Computed values

With DFT (r2SCAN), we obtain for an ordered alloy with B on 1 of 8 In sites in InP in F-43m (neutral In7BP8 cell of symmetry F-43m, in tension along [111], other stresses relaxed) (remark: the structure may change to another form before the highest stress) an interatomic distance of the most elongated B-P neighbor pair at 20.3% strain in tension of 4.092 Å, an interatomic distance of the most elongated B-P neighbor pair at 21.4% strain in tension of 4.154 Å, an interatomic distance of the most elongated B-P neighbor pair at 22.8% strain in tension of 4.243 Å and an interatomic distance of the most elongated B-P neighbor pair at 25.3% strain in tension of 4.384 Å.